When the gas-phase ligand exchange MoBr4 + BCl3 → MoBr3Cl + BBrCl2 is calculated with PBE0-D3(BJ) on a saddle from the learned potential OrbMol-v2 (remark: not checked against measurements; DFT didn't confirm this saddle), the triplet-path energy of transition state 1 of 2 relative to the isolated reactants (electronic, no ZPE) is 2.3 kJ mol⁻¹.
We ran r2SCAN-D4 on a saddle from the learned potential OrbMol-v2 on the protonolysis reaction W(CH3O)2Cl3(g) + CH3OH(g) → W(CH3O)3Cl2(g) + HCl(g) (remark: not checked against measurements; DFT didn't confirm this saddle; strong spin-orbit coupling is left out) and found that its doublet transition-state energy without ZPE, relative to the free reactants is -19.3 kJ mol⁻¹.
When the protolysis reaction ZrF4(g) + (CH3)2NNH2(g) → Zr(CH3N(CH3)NH)F3(g) + HF(g) is calculated with r2SCAN-D4 on a saddle from the learned potential OrbMol-v2 (remark: not checked against measurements; DFT didn't confirm this saddle), the electronic energy of the singlet transition state relative to the separated reactants is 23.1 kJ mol⁻¹.